Calculated properties

1. monoclinic AlCuAg$_{2}$ (space group C2/c): PBEsol+D3 (remark: doubtful: it includes the strain energy of another functional's geometry) energy per atom referenced to the Cm-ordered phase with 100% unlike pairs 2.790 meV/atom